Computed values

PdLi2Cl6 [P-1, No. 2] / HSE06+D3 / total magnetic moment per atom: 0.00 μB/atom